Al2B3N5 (C2)
functional: PBEsol
computed lowest direct band-gap energy E_dir: 3.668 eV

CdHg₂Zn₂Te₅ (Imm2, no. 44), uniaxial strain ∥ [100]: +0.75%
functional: r²SCANh
computed lowest direct band-gap energy E_dir: 1.054 eV

Ga₂AlAs₃ (Imm2, no. 44), +1.6% equibiaxial strain in (001)
functional: GLLB-SC
computed lowest direct band-gap energy E_dir: 1.331 eV

ordered AlP₀.₅As₀.₅ (P3m1, no. 156), cell parameters taken from Ga₂PAs
functional: PBE0@PBE
computed lowest direct band-gap energy E_dir: 3.444 eV

β-Y₂Si₂O₇
functional: PBEsol0
computed lowest direct band-gap energy E_dir: 7.133 eV

Cd₃Zn₃S₅Se (Cm, no. 8), (001) biaxial strain, ε_∥ = +1%, ε_⊥ = 0
functional: PBEsol
computed lowest direct band-gap energy E_dir: 1.183 eV

zinc-blende GaAs (F-43m)
functional: WC
computed lowest direct band-gap energy E_dir: 0.364 eV
observed: band gap = 1.42 eV (sphalerite, 298 K)

ordered Sn₀.₅Ge₀.₅O (P4/nmm, no. 129), -3% equibiaxial strain in (001)
functional: HSE06@PBE
computed lowest direct band-gap energy E_dir: 2.624 eV

In3Ga2AlAs6 (P3m1)
functional: r2SCAN
computed lowest direct band-gap energy E_dir: 0.352 eV

GeSb₂Te₄, 2D sheet
functional: PBEsol
computed lowest direct band-gap energy E_dir: 0.562 eV

HfZr₂O₆ (P-3m1, no. 164), pressure: 8 GPa
functional: WC
computed lowest direct band-gap energy E_dir: 3.691 eV

CdH2O2 (P-3m1), +3% uniaxial strain along [11-20]
functional: LDA
computed lowest direct band-gap energy E_dir: 1.897 eV